Simulation summary

tetragonal Tl₂ReOCl₅ (space group I4mm, #107) by DFT-HSE06 => calculated least direct gap 2.30 eV, calculated band gap with spin-orbit coupling 1.87 eV, calculated least direct gap with spin-orbit coupling 2.33 eV
orthorhombic TaRh₆Ga₅ (space group Cmmm, #65) by DFT-r2SCAN => states at Fermi level with spin-orbit coupling 0.31 per eV per atom
monoclinic C₁₂H₉N₂O₅PV (space group P2₁/m, #11) by r2SCAN+rVV10 => mean Bader charge (N) -1.33 e, mean Bader charge (H) 0.16 e, mean Bader charge (V) 2.16 e, mean Bader charge (C) 0.17 e, mean Bader charge (P) 3.88 e, mean Bader charge (O) -1.37 e
triclinic CuC₄N₁₀H₁₀Cl₂ (space group P1̄, #2) by r2SCAN+rVV10 => mean electron mass 23.00 electron masses
Ca3PuTe4 (space group P4/mmm) by r2SCAN+rVV10 => states at the Fermi level per eV per atom of its element (Ca 3d) 0.078, states at the Fermi level per eV per atom of its element (Pu 6d) 0.27, states at the Fermi level per eV per atom of its element (Pu 5f) 0.99, states at the Fermi level per eV per atom of its element (Te 5s) 0.00, states at the Fermi level per eV per atom of its element (Te 5p) 0.014
orthorhombic Sc₆Mn₂Sb (space group Immm, #71) by DFT-r2SCAN => electrons per atom (filled shells, Sb 5p) 4.0, band centre from the Fermi level (filled shells, Sb 5p) -3.47 eV
monoclinic MnVSe₄ (space group P2/m, #10) by r2SCAN+rVV10 => field gradient Vzz (Mn) 1.93 ×10²¹ V/m², field gradient's asymmetry (Mn) 0.10, quadrupole coupling size (Mn) 15.4 MHz, highest NQR line (Mn) 4.61 MHz, field gradient Vzz (V) 3.97 ×10²¹ V/m², field gradient's asymmetry (V) 0.68
tetragonal La₂FeRhSi₂ (space group P4̄m2, #115) by DFT-r2SCAN => states at the Fermi level per eV per atom of its element (La 5d) 0.83, states at the Fermi level per eV per atom of its element (La 4f) 0.076, states at the Fermi level per eV per atom of its element (Fe 3d) 1.33, states at the Fermi level per eV per atom of its element (Rh 4d) 0.54, states at the Fermi level per eV per atom of its element (Si 3p) 0.29
rhombohedral Cs₈Au₄Br₃Cl (space group R3̄m, #166) by r2SCAN+rVV10 => mean Bader basin volume (Cs) 40.4 Å³, mean Bader basin volume (Au) 51.1 Å³, mean Bader basin volume (Br) 47.7 Å³, mean Bader basin volume (Cl) 41.2 Å³
rhombohedral TlAgFe₂Cl₈ (space group R3̄, #148) by DFT-HSE06 => sizes of the largest moments within atomic spheres (Fe) 3.92 μB, sizes of the largest moments within atomic spheres (Cl) 0.15 μB
tetragonal MnRuZn₂ (space group I4/mmm, #139) by DFT-r2SCAN => shear modulus 60.6 GPa, Young's modulus 160 GPa, Poisson ratio 0.32, density 8.71 g/cm³, hydrostatic bulk modulus 148 GPa, universal anisotropy index 3.0
orthorhombic Y₆SbP₄ (space group Cmcm, #63) by DFT-r2SCAN => shear modulus 47.6 GPa, Young's modulus 119 GPa, Poisson ratio 0.25, density 4.72 g/cm³, hydrostatic bulk modulus 78.3 GPa, universal anisotropy index 0.24